Computed values

Crystal, Theory, Remark, Result
"Rh/Rh(111), single adatom at an A-type step with alternating Rh and Cu edge atoms", RPBE, the same calculation in r2SCAN+rVV10 missed its lab check on barriers; the added element's arrangement is assumed, "activation energy for adatom hopping on the upper terrace 0.168 eV; barrier to adatom hopping along the ascending step edge, on the lower terrace side 0.757 eV; activation energy for hopping down over the step edge, starting at the upper edge 0.851 eV; Ehrlich-Schwoebel (ES) barrier, hopping mechanism, as descent saddle minus terrace saddle 0.716 eV; step-descent barrier by exchange, from the upper step edge 0.376 eV; ES barrier for descent by exchange, E_saddle(step) − E_saddle(terrace) 0.241 eV"
adsorbed Mn monomer at a type-B step (triangular microfacet) on Cu(111), RPBE, the same calculation in r2SCAN+rVV10 missed its lab check on barriers, "activation energy for adatom hopping on the upper terrace 0.025 eV; barrier to adatom hopping along the ascending step edge, on the lower terrace side 0.200 eV; activation energy for hopping down over the step edge, starting at the upper edge 0.456 eV; Ehrlich-Schwoebel (ES) barrier, hopping mechanism, as descent saddle minus terrace saddle 0.428 eV; step-descent barrier by exchange, from the upper step edge 0.141 eV; ES barrier for descent by exchange, E_saddle(step) − E_saddle(terrace) 0.114 eV"
single Ir adatom at a close-packed step on vicinal W(110), DFT (PBEsol), the same calculation in r2SCAN+rVV10 missed its lab check on barriers, "activation energy for adatom hopping on the upper terrace 0.985 eV; barrier to adatom hopping along the ascending step edge, on the lower terrace side 0.708 eV; activation energy for hopping down over the step edge, starting at the upper edge 1.273 eV; Ehrlich-Schwoebel (ES) barrier, hopping mechanism, as descent saddle minus terrace saddle 0.532 eV; step-descent barrier by exchange, from the upper step edge 1.385 eV; ES barrier for descent by exchange, E_saddle(step) − E_saddle(terrace) 0.645 eV"
a single Ru adatom at a close-packed step of Mo(110), DFT (PBEsol), the same calculation in r2SCAN+rVV10 missed its lab check on barriers, "activation energy for adatom hopping on the upper terrace 0.801 eV; barrier to adatom hopping along the ascending step edge, on the lower terrace side 0.636 eV; activation energy for hopping down over the step edge, starting at the upper edge 1.426 eV; Ehrlich-Schwoebel (ES) barrier, hopping mechanism, as descent saddle minus terrace saddle 0.970 eV; step-descent barrier by exchange, from the upper step edge 0.955 eV; ES barrier for descent by exchange, E_saddle(step) − E_saddle(terrace) 0.499 eV"
single Cu adatom at a square-microfacet (A-type) step on the Ir(111) surface, r2SCAN+rVV10, this method missed its lab check on barriers, "activation energy for adatom hopping on the upper terrace 0.170 eV; barrier to adatom hopping along the ascending step edge, on the lower terrace side 0.666 eV; activation energy for hopping down over the step edge, starting at the upper edge 0.236 eV; Ehrlich-Schwoebel (ES) barrier, hopping mechanism, as descent saddle minus terrace saddle 0.083 eV"